DFT results

When cubic antiperovskite Ca3GeO in Pm-3m (temperature: 300, doping: 18) is calculated with a constant relaxation time in r²SCAN, the constant-τ Seebeck coefficient α (n-type, carrier concentration 10¹⁸/cm³, 300 K) is -322 μV/K and the Seebeck coefficient at room temperature and a hole concentration of 10¹⁸ cm⁻³ in the constant relaxation time approximation is 350 μV/K.